DFT results

[harmonic transition-state theory on RPBE//rev-vdW-DF2] bond-breaking step BH3* → BH2* + H* on boron-precovered ruthenium (10-15), 11.8 B nm⁻², 1.35 nm² cell: log10 of the forward rate coefficient in s⁻¹ at 200 °C = 11.7, log10 of the forward rate coefficient in s⁻¹ at 300 °C = 12.0, log10 of the forward rate coefficient in s⁻¹ at 400 °C = 12.2, log10 of the reverse rate constant in s⁻¹ at 300 °C, per site at unit coverages = 10.2, log10 of the probability of reaction per surface impingement from the gas at 300 °C = 0.0
[harmonic transition-state theory on r2SCAN+rVV10//rev-vdW-DF2] reaction Rh(cod)(Cp)* + O* → Rh(Cp)* + cyclo[CH(O)CH2CH2CHCHCH2CH2CH]* on Rh(111) precovered with 5.1 O per nm², 1.57 nm² cell, cod: 1,5-cyclooctadiene (remark: the same calculation in rev-vdW-DF2 missed its lab check on clean surfaces' barriers; the barrier may be too high, as the path starts above the reactants' lowest state; only an estimate, as no saddle converged; the slab's lower magnetic state isn't used; may be too fast, as any rise to the separated fragments isn't counted): lg(kf/s⁻¹) at 200 °C, site-normalised, unit coverages = -20.7, lg(kf/s⁻¹) at 300 °C, site-normalised, unit coverages = -14.8, lg(kf/s⁻¹) at 400 °C, site-normalised, unit coverages = -10.7
[harmonic transition-state theory on optB88-vdW//rev-vdW-DF2] reaction Ir(hfac)(CO)2* → Ir(CF3C(O)CC(CF3)O)(CO)2* + H* on Ir(211) precovered with 7.7 O per nm², 1.82 nm² cell, hfac: hexafluoroacetylacetonate (remark: the same calculation in rev-vdW-DF2 missed its lab check on clean surfaces' barriers; the barrier may be far too high, as the path may not begin at the reactant's lowest pose; may be too fast, as any rise to the separated fragments isn't counted): log10 of the forward rate coefficient in s⁻¹ at 200 °C = -17.6, log10 of the forward rate coefficient in s⁻¹ at 300 °C = -12.4, log10 of the forward rate coefficient in s⁻¹ at 400 °C = -8.7, decadic logarithm of the reactive sticking coefficient at 300 °C in the absence of blocking by the layer = -17.3
[harmonic transition-state theory on optB88-vdW//rev-vdW-DF2] bond-breaking step MoO2Br2* → MoOBr2* + O* on hydrogen-precovered molybdenum (321), 10.8 H nm⁻², 1.11 nm² cell (remark: the same calculation in rev-vdW-DF2 missed its lab check on clean surfaces' barriers; it may split as it lands; a ligand has nearly left the adsorbed molecule; may be too fast, as any rise to the separated fragments isn't counted; further bonds break past the saddle): log10 of the forward rate coefficient in s⁻¹ at 200 °C = 7.1, log10 of the forward rate coefficient in s⁻¹ at 300 °C = 8.1, log10 of the forward rate coefficient in s⁻¹ at 400 °C = 8.8